Computed values

Q: What does DFT (LDA) give for a neutral gallium vacancy (site 1 of 3) in monoclinic InGaP2 (Cm) (36-atom supercell) (remark: doubtful)?
A: The M_tot per cell is 0.001 μB and the maximum site-projected spin moment is 0.000 μB.

Task: estimate the PET-MAD-S 1.6+D3(BJ) (machine-learned potential) result for a sheet of WSSe (R3m) (3 layers).
Answer: energy of cleavage 0.53 J/m²

Q: What does DFT-PBE give for an iron atom occupying a nickel lattice site in orthorhombic NiCuZn2 (Pmmm) (-2.4% biaxial strain in the (010) plane ({001} in the parent tetragonal cell), 1/8 doping)?
A: The DOS near EF (about ±0.4 eV) is 0.413 states/eV per atom, the spin polarization P close to the Fermi level is -8.45 %, the M_tot per cell is 2.001 μB and the maximum site-projected spin moment is 2.238 μB.

Task: estimate the DFT-PBEsol result for a neutral Mn vacancy in Mn2V2O7 (C2/m) (33-atom cell, from the pure elements).
Answer: formation energy E_f 1.59 eV

Q: What does PET-OMAD-S (machine-learned potential) give for a (100) slab of orthorhombic InGaAl3As5 (Imm2) (film thickness 4.1 Å)?
A: The surface energy σ is 0.60 J/m².

Task: estimate the PBE+D3(BJ) result for a nanosheet of monoclinic In3Ga5Se8 (Cm) (thickness 1 layer).
Answer: energy of cleavage 0.30 J/m²

Q: What does DFT-PBE give for a scandium atom occupying a niobium lattice site in trigonal TaNbC (P3m1) (1-in-9 replacement)?
A: The DOS near EF (about ±0.4 eV) is 0.427 states/eV per atom.

Task: estimate the DFT-PBEsol result for GeHf5N8 (Pm).
Answer: lattice parameter a 7.976 Å, cell length b 3.470 Å and c-axis lattice parameter 8.480 Å

Q: What does DFT-PBE give for a neutral nitrogen vacancy (next to 3 Si) in trigonal Ge3Si3N8 (P31c) (28-atom supercell)?
A: The maximum site-projected spin moment is 0.101 μB.

Task: estimate the PBE+D3(BJ) result for a nanosheet of monoclinic ZrSnSe4 (P2/m) (thickness of 2 layers).
Answer: DOS near EF (about ±0.2 eV) 0.231 states/eV per atom

Task: estimate the DFT-PBE result for a (110) slab of chalcopyrite CuBS2 (film thickness 7.0 Å).
Answer: IP 5.34 eV

Q: What does rev-vdW-DF2 give for trigonal Hf2Mo2Se5Te3 (P3m1)?
A: The lattice parameter a is 3.523 Å and the c-axis lattice parameter is 27.00 Å.

Task: estimate the PBE+D3(BJ) result for B substituting for Be in BeBr2 (Ibam) (25% B).
Answer: lattice parameter a 5.779 Å, cell length b 9.894 Å, c-axis lattice parameter 5.620 Å and relative change in volume per atom 0.907 %

Task: estimate the HSE06@PBE result for the (100) surface of YAgTe2 (P-421m) (3.5 Å film).
Answer: theoretical lowest direct bandgap 1.957 eV

Task: estimate the DFT-PBE result for a (100) slab of monoclinic Na3WMo2O6 (C2/m) (film thickness 5.1 Å).
Answer: workfunction 2.38 eV

Q: What does PBEsol+D3 give for luzonite-type InGa3P4?
A: The transverse sound velocity vt of the polycrystalline aggregate is 3.181 km s⁻¹ and the Debye characteristic temperature from elastic data is 380.2 K.